Simulation summary

- MgZnO2 (P3m1, #156), Cu(Mg), 1 out of 9: PBEsol net spin moment of the cell 1 μB, largest spin moment on one atom 0.576 μB